compound & symmetry & case & functional & remark & substitution energy [eV] \\
\hline
Mn4PAs3 & Pm & Fe substituting for Mn (site 2 of 4), 1 in 16 & MACE-MPA-0 (machine-learned potential) & - & 0.38 \\
paraelectric BaAl$_2$O$_4$ & - & Zr at the Al position, 1 of 12 replaced & LDA & doubtful: it includes the strain energy of another functional's geometry & 1.84 \\
cubic Y$_4$IrIn & F-43m & Ru at the Ir position, 1 of 4 replaced & r²SCAN & - & 1.29 \\
monoclinic MgY$_3$O & C2/m & C at the O position, 1 of 7 replaced & HSE06 & - & 4.19 \\
Ag2ZnGeS4 & Pmn21 & Cd substituting for Zn, 1 in 4 & HSE06 & doubtful: it includes the strain energy of another functional's geometry & 0.30 \\
orthorhombic RbKAlF$_5$ & Pmmm & Tl at the K position, 1 of 4 replaced & r²SCAN & - & 2.45 \\
GaAl4As2Sb3 & I-4m2 & Zn substituting for Ga, 1 in 5 & r²SCAN & - & 0.66 \\
monoclinic HgZnTe$_2$ & P2 & Ga at the Zn position (site 2 of 2), 1 of 6 replaced & SG4 & doubtful: it includes the strain energy of another functional's geometry & 0.73 \\
hexagonal SnGe$_3$ & P-6m2 & P at the Ge position (site 4 of 6), 1 of 36 replaced & optB86b-vdW & doubtful: it includes the strain energy of another functional's geometry & 0.15 \\
tetragonal Ca$_2$Ru$_2$O$_7$ & I4$_1$/amd & Se at the Ru position, 1 of 8 replaced & rev-vdW-DF2 & - & 2.12 \\
cubic Cr$_3$Si & Pm-3n & Mg at the Si position, 1 of 8 replaced & r²SCAN & - & 3.71 \\
tetragonal TaNbMo$_6$ & P4/mmm & Hf at the Nb position, 1 of 4 replaced & PET-OMat-S (machine-learned potential) & - & 0.14 \\
2H-TaSe$_2$ & - & Ga at the Ta position, 1 of 8 replaced & HSE06+D3(BJ) & - & 2.99 \\
hexagonal Ti$_5$Sb$_3$ & P6$_3$/mcm & Sc at the Ti position (8-fold site), 1 of 20 replaced & GGA-PBEsol & - & 0.01 \\
rhombohedral CaYS$_2$ & R-3m & Mg at the Ca position, 1 of 7 replaced & GGA-PBEsol & - & 1.94 \\
tetragonal GaB$_4$P$_4$Sb & I-4 & C at the P position, 1 of 16 replaced & MS1 & doubtful: it includes the strain energy of another functional's geometry & 2.70 \\
YHfGe & P4/nmm & Ti substituting for Hf, 1 in 8 & mBEEF & doubtful: it includes the strain energy of another functional's geometry & -0.03 \\
Sr-åkermanite (Sr2MgSi2O7) & P-421m & Rb substituting for Sr, 1 in 8 & r²SCAN & - & 5.83 \\
tetragonal GeSi$_3$ & P-4m2 & P at the Si position (site 3 of 4), 1 of 24 replaced & HSE06 & doubtful: it includes the strain energy of another functional's geometry & 0.47 \\
tetragonal Ba$_2$IrO$_4$ & I4/mmm & Lu at the Ba position, 1 of 10 replaced & vdW-DF2 & doubtful: it includes the strain energy of another functional's geometry & -0.62 \\
KGaSb4 & Pnma & Zn substituting for Ga, 1 in 8 & LDA & doubtful: it includes the strain energy of another functional's geometry & 0.68 \\
monoclinic In$_5$Ga$_2$P$_5$As$_2$ & Cm & Ge at the Ga position (next to 4 P), 1 of 6 replaced & r²SCAN & doubtful & 1.42 \\
Hg4S2SeTe & Pmm2 & I substituting for Se, 1 in 4 & r2SCAN+SOC & doubtful: it includes the strain energy of another functional's geometry & 0.21 \\
Mn3Al10 & P63/mmc & Ga substituting for Al (13-fold site), 1 in 20 & N12 & doubtful: it includes the strain energy of another functional's geometry & 0.17 \\